DFT results

crystal	space group	system	functional	density of states within about 0.4 eV of the Fermi level [states/eV per atom]
AlB2-type TaB2	P6/mmm, #191	Nb_Ta, 25% Nb	r2SCAN	0.310